Computed values

[GW (G₀W₀@PBE)] ordered Ga0.5Al0.5N [P3m1], biaxial ε_∥ = -2%, (0001) plane: theoretical band gap = 3.97 eV